Computed values

[WC] orthorhombic MoTa7 (Cmmm, orthorhombic), (010) biaxial strain, ε = -1.6%: DOS within ~0.2 eV of EF = 1.186 states/eV per atom
[DFT-LDA] tetragonal In2Pt2CdMg (P-4m2, tetragonal): DOS within ~0.2 eV of EF = 0.415 states/eV per atom